DFT results

1. aqueous reaction of H₃PO₄ with TaO(OH)₂-NHTaO(OH)₂ (a model cluster for the oxidised surface of tantalum nitride) that breaks the Ta–N bond, 1 M etchant, 3 extra explicit solvent waters, competing path to the lowest found, bond from metal to incoming group forms first: PBE0-D3(BJ)/SMD//B3LYP-D4 (remark: this method missed its lab check; the metal has fewer neighbors than in many solids, so may react far more easily than its film; the metal may hold too few waters; ωB97M-V's barriers on metals are below measured ones; forms with a further bridge, which can be much lower, were left out) free energy of activation ΔG_act (25 °C, max. rise from reactants or any prior minimum) 60.6 kJ mol⁻¹
2. amorphous SiO2 with 4.1 OH per nm², etch step (*O)3Si(OH) + H3PO4(g) → (*O)2Si(OH)(OPO(OH)2) + *OH (H3PO4 breaking the Si-O back bond), at the Si that starts bonded to O at 1.59, O at 1.62, O at 1.64 and O at 1.65 Å, whose 1.65 Å bond breaks, 1.45 nm² cell: r2SCAN+rVV10 (remark: not checked against measurements; one patch of a glass that a learned potential made; one site of one small amorphous model; the surface is metastable, as it has a lower form) adsorption energy ΔE_ads of the unreacted species (more negative = more strongly bound) -1.47 eV, relative energy of the product (separated reactants = 0) -1.39 eV, product energy relative to the separated reactants at the best site found -1.69 eV